Calculated properties

CaCu5-type Cu₅La in P6/mmm | vdW-DF-C09 | theoretical band gap: 0.00 eV; vs experimental value: band gap = 0 eV (Haucke compound, a metal, no gap)
Ag₃Au₃Sn₂ in Pmm2, ε_[010] = +1.6%, uniaxial | PBEsol | longest distance from Ag to its first shell of neighbours: 3.076 Å | mean transverse strain: -0.547 %
H₂Na₂OS in Pm | PBEsol | electron effective mass: 0.39 electron masses
C₄Fe₃Ru in R3, biaxial ε∥ = -2.25%, (112̄0) plane | AM05 (remark: doubtful: it includes the strain energy of another functional's geometry) | energy relative to the unstrained cell: 15.17 meV/atom